* Al4NSb3 in #215: rev-vdW-DF2 formation energy -0.2 eV per atom
* NbPt2 in Immm, (010) surface, 8.0 Å film: MACE-MPA-0 (machine-learned potential) surface energy 2.6 J/m²